| formula | space group | method | lattice constant a [Å] | lattice constant c [Å] | density [g/cm³] | mean distance to the nearest neighbour [Å] | shortest distance from Ga to its first shell of neighbours [Å] | longest distance from Ga to its first shell of neighbours [Å] |
|---|---|---|---|---|---|---|---|---|
| In₇GaTeSe₇ | P3m1 | PBE+D3(BJ) | 4.040 | 33.23 | 5.492 | 2.663 | 2.562 | 2.630 |